* pristine molybdenum (110) substrate, surface Mo atom (bonded to 10 Mo, and to 2 F of the adsorbate; 0.1 Å above the adsorbate-free surface's top heavy atom) beside reacted ClF3 (split into Cl (on Mo) and 3 × F (on Mo)), surface coverage 0.89 nm⁻²: PBEsol ΔSCF on r2SCAN+rVV10 geometries (remark: its lab check passed, but had no case like this; other products may be lower) Mo 3d5/2 core-level binding energy relative to E_F (calibrated against one experimental peak) 227.92 eV, Mo 3d5/2 BE shift from the substrate signal 0.03 eV